Simulation summary

C10H5ClF2N2OS in No. 2 was studied in r2SCAN, where its r2SCAN gap without the coupling equals 2.90 eV.

ordered Cs0.5Rb1.5TlBr3 in No. 12 was studied in r²SCAN+rVV10, where its mean Bader charge (Cs) equals 0.82 e, its mean Bader charge (Rb) equals 0.84 e, its mean Bader charge (Tl) equals 0.68 e and its mean Bader charge (Br) equals -0.78 e.

Cs2F5HfKO in No. 107 was studied in r2SCAN, where its field gradient Vzz (Cs) equals -5.09 ×10²¹ V/m², its field gradient's asymmetry (Cs) equals 0.86, its quadrupole coupling size (Cs) equals 0.422 MHz, its highest NQR line (Cs) equals 0.083 MHz, its field gradient Vzz (K) equals -1.28 ×10²¹ V/m² and its field gradient's asymmetry (K) equals 0.00.

Within r2SCAN, B2BaS4 in No. 66 is found to have an electron mass (along c) of 0.58 m_e, an electron mass (along b) of 0.65 m_e and an electron mass (along a) of 0.73 m_e.

Within r2SCAN, AlBaGe in No. 194 is found to have an elastic constant (C11) of 112 GPa, an elastic constant (C12) of 29.0 GPa, an elastic constant (C13) of 20.9 GPa, an elastic constant (C33) of 76.9 GPa and an elastic constant (C44) of 36.3 GPa.

Within r2SCAN, CsKBeH4 in Cmcm is found to have a nearest neighbours (Be–H) of 1.43 Å, a nearest neighbours (K–H) of 2.71 Å and a nearest neighbours (Cs–H) of 2.96 Å.

AlSiY2 in No. 38 was studied in r2SCAN, where its elastic constant (C44) equals 52.5 GPa, its elastic constant (C55) equals 47.5 GPa and its elastic constant (C66) equals 85.3 GPa.

Within r2SCAN, Al20Ti2Y in No. 227 is found to have a states at the Fermi level of 0.29 per eV per atom.

Ir5Ru in No. 65 was studied in r2SCAN, where its formation energy equals -0.04 eV per atom.

Within r2SCAN, Ga2Pt3Y in No. 194 is found to have an interband ε2 (3 eV) of 11 and an interband ε2 (5 eV) of 8.2.

Within r²SCAN+rVV10, C14H28Li4O20 in P-1 is found to have a volume of 8.7 Å³ per atom.

Within HSE06, Ga23N5O27 in No. 1 is found to have a theoretical band gap of 2.37 eV.

Au3KSn3 in No. 59 was studied in r2SCAN, where its electrons per atom (filled shells, K 3p) equals 6.0, its band centre from the Fermi level (filled shells, K 3p) equals -14.83 eV, its electrons per atom (filled shells, Au 5d) equals 9.7, its band centre from the Fermi level (filled shells, Au 5d) equals -4.88 eV, its electrons per atom (filled shells, Sn 5s) equals 1.7 and its band centre from the Fermi level (filled shells, Sn 5s) equals -7.17 eV.

Mg2Pt9Ti in No. 123 was studied in r2SCAN, where its states at the Fermi level per eV per atom of its element (Ti 3d) equals 0.50 and its states at the Fermi level per eV per atom of its element (Pt 5d) equals 0.80.

FFeMoO4 in No. 129 was studied in r²SCAN+U, where its elastic constant (C11) equals 218 GPa, its elastic constant (C12) equals 68.2 GPa, its elastic constant (C13) equals 54.4 GPa, its elastic constant (C33) equals 139 GPa, its elastic constant (C44) equals 33.9 GPa and its elastic constant (C66) equals 42.1 GPa.

TlFe2Se2 in Cmcm was studied in r²SCAN shifted to the HSE06 gap, where its theoretical onset above band gap equals 0.04 eV, its onset of direct absorption at 10 per μm equals 1.33 eV, its direct absorption at 589 nm equals 19 per μm and its efficiency of an ideal solar cell 0.5 μm thick by direct absorption equals 30.2 %.

Ba2NiO6U in No. 225 was studied in HSE06, where its sizes of the largest moments within atomic spheres (Ni) equals 1.71 μB and its sizes of the largest moments within atomic spheres (U) equals 0.10 μB.

La3Au2Ge2 in C2/m was studied in r2SCAN, where its field gradient Vzz (Ge) equals 9.89 ×10²¹ V/m², its field gradient's asymmetry (Ge) equals 0.71, its quadrupole coupling size (Ge) equals 46.9 MHz and its highest NQR line (Ge) equals 7.49 MHz.

Within r²SCAN+rVV10, K3TlBr4 in I4/mmm is found to have a bulk over shear modulus of 2.21, a longitudinal sound speed of 2.82 km/s, a transverse sound speed of 1.50 km/s, a mean sound speed of 1.67 km/s, a Debye temperature of 152 K and a minimum lattice thermal conductivity of 0.30 W/(m K).

KMo2O8Sb in No. 2 was studied in r2SCAN, where its electrons per atom (filled shells, K 3p) equals 6.0, its band centre from the valence band top (filled shells, K 3p) equals -11.55 eV, its electrons per atom (filled shells, Mo 4d) equals 3.4, its band centre from the valence band top (filled shells, Mo 4d) equals -4.47 eV, its electrons per atom (filled shells, Sb 5s) equals 1.6 and its band centre from the valence band top (filled shells, Sb 5s) equals -5.76 eV.

Within r2SCAN, Co4ScTa in No. 216 is found to have an electrons per atom (filled shells, Sc 3d) of 2.0, a band centre from the Fermi level (filled shells, Sc 3d) of -2.49 eV, an electrons per atom (filled shells, Ta 5d) of 4.1, a band centre from the Fermi level (filled shells, Ta 5d) of -2.76 eV, an electrons per atom (filled shells, Co 3d) of 7.8 and a band centre from the Fermi level (filled shells, Co 3d) of -2.60 eV.

Within r2SCAN, B2Ta2Ti in No. 127 is found to have a mean Bader charge (Ti) of 1.14 e, a mean Bader charge (Ta) of 0.90 e and a mean Bader charge (B) of -1.46 e.

Within r2SCAN, B6Ni12Tb in No. 166 is found to have a mean Bader charge (Tb) of 1.78 e, a mean Bader charge (Ni) of -0.01 e and a mean Bader charge (B) of -0.28 e.

AmO6PtRa2 in No. 225 was studied in r2SCAN, where its volume equals 15.3 Å³ per atom.